| Compound | Space group | System | Method | Remark | Highest transition-state energy, with the substitutional dopant as the zero of energy [eV] |
|---|---|---|---|---|---|
| Zr | P63/mmc | Zn migration by the interstitial mechanism | PBEsol on r2SCAN geometries | the same calculation in r2SCAN missed its lab check; a lower path may be missing | 2.09 |